{"compound": "pristine Cu(111)", "system": "reaction [CH3S]* + Ru(tmm)(CO)3 → [CH3S]Ru(tmm)(CO)2* + CO (Ru(tmm)(CO)3 = tricarbonyl(trimethylenemethane)ruthenium) at a full inhibitor layer of methanethiol (bound by MeSH → CH3S* + ½ H2; 6.1 per nm²), less one molecule per cell,, 1.48 nm² periodic slab model", "method": "optB88-vdW//r2SCAN+rVV10", "remark": "not checked against measurements", "reaction energy with the products still adsorbed, referenced to the separated reactants [eV]": 0.00}
{"compound": "reaction Nb(Cp)* → Nb* + (Cp)* on Si-terminated NbSi2(10-12)", "method": "optB88-vdW//rev-vdW-DF2", "remark": "this method puts whole depositions too far uphill; the surface itself rearranges", "energy of reaction with all species adsorbed separately [eV]": 2.10}
{"compound": "pristine Mo(110)", "system": "reaction MoCl5 → MoCl4* + Cl* at a full inhibitor layer of (dimethylamino)trimethylsilane (bound by SiMe3(NMe2) → SiC5H14N* + ½ H2; 2.0 per nm²), 1.54 nm² periodic slab model", "method": "rev-vdW-DF2//r2SCAN+rVV10", "remark": "not checked against measurements; the inhibitors move aside, over an unknown barrier", "reaction energy with the products still adsorbed, referenced to the separated reactants [eV]": -6.03}
{"compound": "surface reaction NH₂N_ads → NH₂_ads + N_ads on single-crystal Ru(0001)", "method": "RPBE//rev-vdW-DF2", "remark": "not checked against measurements", "energy of reaction with all species adsorbed separately [eV]": -1.56}
{"compound": "conversion of adsorbed CH₃CH(CH₃)NCHCNC(CH₂)CH₃ and adsorbed oxygen into adsorbed CH₃CH(CH₃)NCHCNC(CH₂)CH₂ and adsorbed OH on Ni(111)", "method": "RPBE//rev-vdW-DF2", "remark": "not checked against measurements", "energy of reaction with all species adsorbed separately [eV]": 0.20}
{"compound": "*SiCl₂CH₃ → *SiClCH₃ + *Cl on TaSi₂(10-12) (Si-terminated)", "method": "RPBE//rev-vdW-DF2", "remark": "not checked against measurements", "energy of reaction with all species adsorbed separately [eV]": -0.24}
{"compound": "the reaction WOCl3* → WCl3* + O* on W(110)", "method": "r2SCAN+rVV10//rev-vdW-DF2", "remark": "this method puts whole depositions too far uphill", "energy of reaction with all species adsorbed separately [eV]": -0.46}
{"compound": "conversion of adsorbed CH₃CH and adsorbed oxygen into adsorbed CH₂CH and adsorbed OH on Pt(111)", "method": "rev-vdW-DF2", "remark": "not checked against measurements", "energy of reaction with all species adsorbed separately [eV]": -0.21}